Crystal	Space group	Method	Result
NpHgK2S4	P2/m	r²SCAN+rVV10	dNN(Hg–S) 2.71 Å; dNN(Np–S) 2.71 Å; dNN(K–S) 3.05 Å
Bi4InCa2	I4/mmm	r²SCAN+rVV10	distance between nearest bismuth atoms 3.39 Å; dNN(Ca–In) 3.39 Å
Ag2PuI6	R3	r²SCAN+rVV10	dNN(Ag–I) 3.00 Å; dNN(Pu–I) 3.01 Å
CsMnSe2O8	C2/m	r²SCAN	dNN(Se–O) 1.62 Å; dNN(Mn–O) 1.94 Å; dNN(Cs–O) 3.17 Å
Ta2Co4O9	P-3c1	r²SCAN+U	dNN(Ta–O) 1.90 Å; dNN(Co–O) 2.03 Å
Ga3Zn2Ca	P6/mmm	r²SCAN	dNN(Zn–Ga) 2.62 Å; dNN(Ca–Zn) 3.23 Å
SrSc2Pd3	P4/mmm	r²SCAN	dNN(Sc–Pd) 2.77 Å; dNN(Sr–Pd) 3.30 Å
LiPSe2	Cc	r²SCAN	dNN(P–Se) 2.22 Å; dNN(Li–Se) 2.74 Å
C6H12ClNO3	P21	r²SCAN+rVV10	dNN(H–O) 0.98 Å; dNN(H–N) 1.04 Å; dNN(C–H) 1.09 Å; dNN(C–O) 1.21 Å; dNN(H–Cl) 2.12 Å
AlGa2Ca	Cmcm	r²SCAN	distance between nearest gallium atoms 2.64 Å; dNN(Ga–Al) 2.72 Å; dNN(Ca–Ga) 3.01 Å
VCrO5	Pnma	r²SCAN+U	dNN(V–O) 1.62 Å; dNN(Cr–O) 1.63 Å
Rh4PrB4	P42/nmc	r²SCAN	distance between nearest boron atoms 1.81 Å; dNN(Rh–B) 2.22 Å; dNN(Pr–Rh) 3.00 Å
ZnNiLa	Pnma	r²SCAN	dNN(Ni–Zn) 2.56 Å; dNN(La–Ni) 2.83 Å
Zn4NiLu	P-6m2	r²SCAN	distance between nearest zinc atoms 2.48 Å; dNN(Ni–Zn) 2.52 Å; dNN(Lu–Ni) 2.92 Å
Cm	Fm-3m	r²SCAN	nearest neighbours (Cm–Cm) 3.54 Å
Ca2CuAuN	P4/mmm	r²SCAN	dNN(Cu–N) 1.87 Å; dNN(Ca–N) 2.48 Å; dNN(Ca–Au) 3.10 Å
NaSr3Y(PO4)3F	P-3	r²SCAN	dNN(P–O) 1.53 Å; dNN(Y–O) 2.37 Å; dNN(Sr–F) 2.40 Å; dNN(Na–O) 2.42 Å
Cu3Li2KAs2	R-3m	r²SCAN	dNN(Cu–As) 2.36 Å; dNN(Li–As) 2.89 Å; dNN(K–As) 3.41 Å
Pt4Y3Ge2	C2/m	r²SCAN	dNN(Pt–Ge) 2.48 Å; dNN(Y–Pt) 2.94 Å
NiCe3Ge2	Pnma	r²SCAN	dNN(Ni–Ge) 2.53 Å; dNN(Ce–Ni) 2.92 Å; dNN(Ce–Ge) 3.03 Å
Li2CaRuF8	Cmmm	r²SCAN	dNN(Ru–F) 1.87 Å; dNN(Li–F) 1.89 Å; dNN(Ca–F) 2.18 Å
Ce4O3N	Pm-3m	r²SCAN	dNN(Ce–N) 2.52 Å; dNN(Ce–O) 2.52 Å
MnCd2Tl3Cl9	P-3m1	r²SCAN+U+rVV10	dNN(Mn–Cl) 2.49 Å; dNN(Cd–Cl) 2.57 Å; dNN(Tl–Cl) 3.57 Å
InNi4La2As3	P-4m2	r²SCAN	dNN(Ni–As) 2.36 Å; dNN(Ni–In) 2.53 Å; dNN(La–Ni) 3.14 Å